First-principles data

We ran DFT (PBEsol) on Ca2MnO3 in Immm and found that its shear modulus (Hill average) is 63.13 GPa, its Young's modulus (Hill average) is 162.7 GPa, its largest spin moment on one atom is 4.307 μB, its Poisson's ratio (Hill average) is 0.288, its longitudinal speed of sound in a polycrystal is 7.236 km/s and its transverse speed of sound in a polycrystal is 3.946 km/s. When a two-dimensional structure of HfS2 in R-3m, #166 (1 ML) is calculated with r²SCAN+rVV10, the electron affinity is 5.06 eV. We ran DFT (r2SCAN) on a (110)-oriented TaNbCo surface in Fmmm, #69 (thickness t = 8.5 Å) and found that its density of states within about 0.2 eV of the Fermi level is 1.030 states/eV per atom. We ran MVS on a (110)-oriented Co2ZnAl3 surface in P4/mmm, #123 (thickness t = 8.1 Å) and found that its density of states within about 0.2 eV of the Fermi level is 0.406 states/eV per atom, its spin polarisation near the Fermi level is -1.38 % and its largest spin moment on one atom is 1.261 μB. We ran hybrid DFT (HSE06) on substitutional zirconium on the titanium site in TiS in I41md, #109 (1-in-18 replacement) and found that its calculated gap between filled and empty levels is 0.192 eV and its calculated widest gap near the Fermi level is 0.202 eV. When a (001)-oriented TiNb2Si6 surface in C222, #21 (thickness t = 6.6 Å) is calculated with DFT (r2SCAN), the work function is 3.95 eV. We ran MS0 on a neutral tin vacancy in MgPt6Sn in P4/mmm, #123 (32-atom host supercell, chemical potentials taken from the elemental phases) (remark: doubtful: it includes the strain energy of another functional's geometry) and found that its formation energy is 3.26 eV. When V5CrPd2 in P-4m2, #115 is calculated with DFT (r2SCAN) (remark: doubtful: the cells may be in different spin or electronic states, so their differences needn't come from the stated change), the density of states within about 0.4 eV of the Fermi level is 0.987 states/eV per atom and the energy of mixing from Cr3Pd and V3Pd in the Pm-3n structure is -73.01 meV/atom.